The (20-1) surface of Mg7In5 (C2/m) was studied in DFT (r2SCAN), where its surface energy γ equals 0.6 J/m2.
Within DFT (r2SCAN), In3SiO6 (R-3, No. 148) is found to have a shear elastic modulus of 52 GPa and an E-modulus of 142 GPa.
NdFe6Ga6 (Immm) was studied in DFT (r2SCAN), where its K0 equals 111 GPa.
Within DFT (r2SCAN), SrBON (P21/c, No. 14) is found to have a magnetic moment of 0.0 Bohr magnetons per atom.